DFT results

Ni5Rh4Cu (space group C2/m)
functional: DFT-r2SCAN
ωp: 4.89 eV
root-mean-square Fermi velocity: 3.31 ×10⁵ m/s
ρλ: 8.84 ×10⁻¹⁶ Ω m²
plasma frequency along the direction where it is lowest: 4.34 eV
highest plasma frequency ωp in any direction: 5.21 eV
electrical resistivity times electron mean free path (ρ·λ) for transport along the best axis: 8.18 ×10⁻¹⁶ Ω m²

FeNiP4 (space group P2/m)
functional: DFT-r2SCAN
ωp: 3.01 eV
root-mean-square Fermi velocity: 5.70 ×10⁵ m/s
ρλ: 31.8 ×10⁻¹⁶ Ω m²
plasma frequency along the direction where it is lowest: 1.26 eV
highest plasma frequency ωp in any direction: 4.51 eV
electrical resistivity times electron mean free path (ρ·λ) for transport along the best axis: 14.5 ×10⁻¹⁶ Ω m²

Co2Ti2Zn (space group P4/mbm)
functional: DFT-r2SCAN
ωp: 2.82 eV
root-mean-square Fermi velocity: 2.16 ×10⁵ m/s
ρλ: 14.5 ×10⁻¹⁶ Ω m²
plasma frequency along the direction where it is lowest: 2.78 eV
highest plasma frequency ωp in any direction: 2.89 eV
electrical resistivity times electron mean free path (ρ·λ) for transport along the best axis: 13.4 ×10⁻¹⁶ Ω m²

B2GaMn2 (space group Cmmm)
functional: DFT-r2SCAN
ωp: 3.89 eV
root-mean-square Fermi velocity: 4.46 ×10⁵ m/s
ρλ: 14.8 ×10⁻¹⁶ Ω m²
plasma frequency along the direction where it is lowest: 3.80 eV
highest plasma frequency ωp in any direction: 3.97 eV
electrical resistivity times electron mean free path (ρ·λ) for transport along the best axis: 14.4 ×10⁻¹⁶ Ω m²

C15Mn5Sc12 (space group P-62m)
functional: DFT-r2SCAN
ωp: 1.68 eV
root-mean-square Fermi velocity: 1.92 ×10⁵ m/s
ρλ: 36.5 ×10⁻¹⁶ Ω m²
plasma frequency along the direction where it is lowest: 1.28 eV
highest plasma frequency ωp in any direction: 2.28 eV
electrical resistivity times electron mean free path (ρ·λ) for transport along the best axis: 19.0 ×10⁻¹⁶ Ω m²

AgCLa (space group C2/m)
functional: DFT-r2SCAN
ωp: 3.10 eV
root-mean-square Fermi velocity: 4.22 ×10⁵ m/s
ρλ: 23.5 ×10⁻¹⁶ Ω m²
plasma frequency along the direction where it is lowest: 2.37 eV
highest plasma frequency ωp in any direction: 3.69 eV
electrical resistivity times electron mean free path (ρ·λ) for transport along the best axis: 16.5 ×10⁻¹⁶ Ω m²

AgLa3Rh (space group Cmcm)
functional: DFT-r2SCAN
ωp: 2.67 eV
root-mean-square Fermi velocity: 2.61 ×10⁵ m/s
ρλ: 19.9 ×10⁻¹⁶ Ω m²
plasma frequency along the direction where it is lowest: 2.14 eV
highest plasma frequency ωp in any direction: 3.02 eV
electrical resistivity times electron mean free path (ρ·λ) for transport along the best axis: 17.0 ×10⁻¹⁶ Ω m²

GaRu3Ti4 (space group P4/mmm)
functional: DFT-r2SCAN
ωp: 2.78 eV
root-mean-square Fermi velocity: 2.98 ×10⁵ m/s
ρλ: 20.7 ×10⁻¹⁶ Ω m²
plasma frequency along the direction where it is lowest: 2.24 eV
highest plasma frequency ωp in any direction: 3.02 eV
electrical resistivity times electron mean free path (ρ·λ) for transport along the best axis: 17.8 ×10⁻¹⁶ Ω m²

AgBZr (space group Cmcm)
functional: DFT-r2SCAN
ωp: 3.78 eV
root-mean-square Fermi velocity: 5.21 ×10⁵ m/s
ρλ: 18.9 ×10⁻¹⁶ Ω m²
plasma frequency along the direction where it is lowest: 2.12 eV
highest plasma frequency ωp in any direction: 4.66 eV
electrical resistivity times electron mean free path (ρ·λ) for transport along the best axis: 12.3 ×10⁻¹⁶ Ω m²

FeRh4SiZn2 (space group P4/mmm)
functional: DFT-r2SCAN
ωp: 4.22 eV
root-mean-square Fermi velocity: 7.49 ×10⁵ m/s
ρλ: 22.1 ×10⁻¹⁶ Ω m²
plasma frequency along the direction where it is lowest: 3.99 eV
highest plasma frequency ωp in any direction: 4.34 eV
electrical resistivity times electron mean free path (ρ·λ) for transport along the best axis: 20.4 ×10⁻¹⁶ Ω m²

MnPt2Ti (space group P4/mmm)
functional: DFT-r2SCAN
ωp: 4.08 eV
root-mean-square Fermi velocity: 3.48 ×10⁵ m/s
ρλ: 13.2 ×10⁻¹⁶ Ω m²
plasma frequency along the direction where it is lowest: 3.75 eV
highest plasma frequency ωp in any direction: 4.67 eV
electrical resistivity times electron mean free path (ρ·λ) for transport along the best axis: 11.5 ×10⁻¹⁶ Ω m²

Cu4MnPt4 (space group I4/mmm)
functional: DFT-r2SCAN
ωp: 5.87 eV
root-mean-square Fermi velocity: 5.92 ×10⁵ m/s
ρλ: 9.58 ×10⁻¹⁶ Ω m²
plasma frequency along the direction where it is lowest: 5.62 eV
highest plasma frequency ωp in any direction: 6.36 eV
electrical resistivity times electron mean free path (ρ·λ) for transport along the best axis: 8.08 ×10⁻¹⁶ Ω m²

Ba2CuZn2 (space group C2/m)
functional: DFT-r2SCAN
ωp: 2.76 eV
root-mean-square Fermi velocity: 3.48 ×10⁵ m/s
ρλ: 25.0 ×10⁻¹⁶ Ω m²
plasma frequency along the direction where it is lowest: 2.26 eV
highest plasma frequency ωp in any direction: 3.03 eV
electrical resistivity times electron mean free path (ρ·λ) for transport along the best axis: 22.4 ×10⁻¹⁶ Ω m²

La3Pd4Sb4 (space group Immm)
functional: DFT-r2SCAN
ωp: 2.37 eV
root-mean-square Fermi velocity: 3.74 ×10⁵ m/s
ρλ: 35.3 ×10⁻¹⁶ Ω m²
plasma frequency along the direction where it is lowest: 1.40 eV
highest plasma frequency ωp in any direction: 2.77 eV
electrical resistivity times electron mean free path (ρ·λ) for transport along the best axis: 25.4 ×10⁻¹⁶ Ω m²

GaGe3Se4Y8 (space group R-3m)
functional: r2SCAN+rVV10
ωp: 2.02 eV
root-mean-square Fermi velocity: 2.81 ×10⁵ m/s
ρλ: 37.6 ×10⁻¹⁶ Ω m²
plasma frequency along the direction where it is lowest: 1.48 eV
highest plasma frequency ωp in any direction: 2.25 eV
electrical resistivity times electron mean free path (ρ·λ) for transport along the best axis: 30.2 ×10⁻¹⁶ Ω m²

Au4LaY (space group C2/m)
functional: DFT-r2SCAN
ωp: 4.68 eV
root-mean-square Fermi velocity: 6.53 ×10⁵ m/s
ρλ: 15.4 ×10⁻¹⁶ Ω m²
plasma frequency along the direction where it is lowest: 4.41 eV
highest plasma frequency ωp in any direction: 4.93 eV
electrical resistivity times electron mean free path (ρ·λ) for transport along the best axis: 13.6 ×10⁻¹⁶ Ω m²